Calculated properties

Crystal, Space group, System, Method, Remark, Result
HfZr4N5, R-3m, -, DFT (PBE), -, DOS near EF (about ±0.4 eV) 0.312 states/eV per atom
TaMoSe4, -, "As substituting for Se (next to 1 Mo and 2 Ta) in a sheet, 1 in 24", DFT (PBE), -, DOS near EF (about ±0.4 eV) 0.516 states/eV per atom
Ru1 Si1 W1, P31m, "silicon-site arsenic (3-fold site), 1 out of 9", r2SCAN+SOC, "doubtful: the average over energy may be far from the value at the Fermi level itself, and can even change the other way", DOS near EF (about ±0.4 eV) 0.786 states/eV per atom
hexagonal close-packed zinc metal (10-10), -, 9.1 Å thick, PBE+D4, -, DOS near EF (about ±0.4 eV) 0.318 states/eV per atom
C1 N1 Ru1 V1, P3m1, "vanadium-site antimony (next to 6 N), 1 out of 8", DFT (PBEsol), "doubtful: the average over energy may be far from the value at the Fermi level itself, and can even change the other way", DOS near EF (about ±0.4 eV) 0.614 states/eV per atom
Ba2 O6 Sn1 Ta1, P4/mmm, "neutral tantalum-on-tin antisite defect, 40 atoms per supercell", DFT (PBE), -, DOS near EF (about ±0.4 eV) 0.171 states/eV per atom
Mo1 S8 Ta1 W2, Pmm2, "molybdenum-site iron, 1 out of 4", PBE+D3(BJ), -, DOS near EF (about ±0.4 eV) 0.313 states/eV per atom; spin polarization near EF 12.82 %; total spin moment per cell 1.112 μB; largest local magnetic moment (spin contribution) 0.804 μB
Se4 Ta1 W1, P-6m2, "selenium-site iodine (next to 3 W), 1 out of 16", DFT (PBEsol), -, DOS near EF (about ±0.4 eV) 0.339 states/eV per atom
tetragonal caesium superoxide, I4/mmm, "cesium-site barium, 1 out of 8", DFT-LDA, doubtful, DOS near EF (about ±0.4 eV) 1.175 states/eV per atom
YRh2, Fd-3m, -, DFT (PBE), -, DOS near EF (about ±0.4 eV) 0.699 states/eV per atom
TiVSi4, P2/c, -, rev-vdW-DF2, -, DOS near EF (about ±0.4 eV) 0.388 states/eV per atom
C3 Nb4 Ta2, P-3m1, -, DFT (PBEsol), -, DOS near EF (about ±0.4 eV) 0.428 states/eV per atom
fcc titanium, -, -, DFT (PBEsol), -, DOS near EF (about ±0.4 eV) 1.710 states/eV per atom
Al3 Co1 Ni2, P-3m1, "aluminum-site tin (next to 2 Co and 6 Ni), 1 out of 18", optB88-vdW, -, DOS near EF (about ±0.4 eV) 0.570 states/eV per atom
Na2Mn2AsSb, P4mm, "Ge substituting for Sb, 1 in 4", DFT (PBEsol), not the ground state, DOS near EF (about ±0.4 eV) 0.626 states/eV per atom; spin polarization near EF -15.41 %; total spin moment per cell 16.28 μB; largest local magnetic moment (spin contribution) 2.225 μB
ordered TaW0.5Mo0.5P2, Cm, "phosphorus-site arsenic (next to 2 Mo and 4 Ta), x_As = 8.33%", DFT (PBEsol), -, DOS near EF (about ±0.4 eV) 0.405 states/eV per atom
S3 Se1 V1 W1, P3m1, -, r2SCAN+rVV10, -, DOS near EF (about ±0.4 eV) 0.130 states/eV per atom; spin polarization near EF -31.67 %; largest local magnetic moment (spin contribution) 0.983 μB
CoNi3, Cmmm, "neutral Ni-on-Co antisite, 32-atom cell", r2SCAN meta-GGA, -, DOS near EF (about ±0.4 eV) 1.038 states/eV per atom; spin polarization near EF -73.72 %; total spin moment per cell 30.84 μB; largest local magnetic moment (spin contribution) 1.949 μB
C1 N1 Nb1 Ti1, P4/mmm, "neutral titanium-on-niobium antisite defect, 32 atoms per supercell", r2SCAN meta-GGA, -, DOS near EF (about ±0.4 eV) 0.367 states/eV per atom
Ga3 Sn1, Cm, -, DFT (PBEsol), -, DOS near EF (about ±0.4 eV) 0.293 states/eV per atom
LiMnAs, P4/nmm, "neutral As vacancy, 24-atom cell", RPBE, not the ground state, DOS near EF (about ±0.4 eV) 0.636 states/eV per atom; spin polarization near EF -22.85 %; total spin moment per cell 18.14 μB; largest local magnetic moment (spin contribution) 2.634 μB
Mo1 Nb1 S2 Se2, P3m1, "molybdenum-site tungsten, 1 out of 4", RPBE, doubtful, DOS near EF (about ±0.4 eV) 0.381 states/eV per atom
Heusler LaCu2In, -, "copper-site platinum, 1 out of 16", r2SCAN meta-GGA, -, DOS near EF (about ±0.4 eV) 0.438 states/eV per atom
W4GeSi7, Amm2, "neutral H interstitial, 36-atom cell", DFT-LDA, -, DOS near EF (about ±0.4 eV) 0.158 states/eV per atom